Simulation summary

A freestanding NW (wire axis ∥ [100], D = 2.1 nm) of PtAl [P2_13, No. 198] (116 atoms per repeat, as Al58Pt58) was studied in r2SCAN, where its average relaxation-induced bond strain with respect to the ideal as-cut geometry equals -0.7 % and its maximum internuclear distance across the wire equals 20.3 angstrom.